Calculations on the Ge_C–V_C center in cubic diamond (C) (charge -1, spin 1/2, about C2h symmetry, nucleus: C with 4 C at 1.52 to 1.56 Å, 1.52 Å from the atom with the most spin, mean of 4 alike) with DD-PBE0 on HSE06 geometries yield a carbon-13 contact hyperfine coupling of -6.66 MHz, an axial component b of the carbon-13 hyperfine tensor (A∥ = a + 2b) of 1.56 MHz and an atomic spin population (Voronoi partitioning) of 0.006 electrons.